{"formula": "CdI2-type hafnium diselenide", "case": "at a pressure of 2 GPa", "xc": "PET-OMat-S+D3(BJ) (machine-learned potential)", "average volume per atom [Å³/atom]": 23.2}